## ordered Mg0.5Zn0.5Se (Pmc21), zinc-on-selenium antisite defect, site 2b at 0.5 0.34 0.87, in the growth that favours it most
r2SCAN+rVV10 with HSE06 band edges results
remark: further charges may be stable
defect formation energy with EF halfway between the VBM and CBM: 2.93 eV

## Ba3Ti2O7 (I4/mmm), (100) surface, ending in Ba3Ti2O7 over Ba3Ti2O7
DFT (r2SCAN) results
shift of the outer Ti atoms toward the vacuum, relative to the slab midplane: -0.17 angstrom
shift of the outer Ba atoms toward the vacuum, relative to the slab midplane: -0.07 angstrom

## PtS2 (R-3m)
r2SCAN+rVV10 results
monolayer ionization potential: 6.68 eV
monolayer electron affinity: 4.62 eV
geometric thickness of one layer (without vdW radii): 2.49 angstrom
monolayer strain on release from the crystal: -0.2 %
layer-to-layer distance in the crystal: 5.52 angstrom
minimum interatomic separation between neighbouring layers: 3.66 angstrom

## ordered MgTe0.5Se0.5 (Cm), interstitial hydrogen
DD-RSH-CAM results
E(+/-) - E_VBM: 1.76 eV
E_CBM - E(+/-): 1.99 eV